Computed values

Crystal & Symmetry & System & Method & Remark & ΔE$_{B}$(As 3d) relative to the perfect crystal (initial state, mean of 9 atoms 4.0 Å from the defect centre) [eV] & ΔE$_{B}$(As 3d) relative to the perfect crystal (initial state, mean of 3 atoms 4.1 Å from the defect centre) [eV] \\
\hline
zinc-blende GaAs & F-43m & Cl on As's site, charge +2 & DFT-r2SCAN & such values missed their lab check; one k-point can split like atoms by about 0.3 eV & 0.53 & 0.54 \\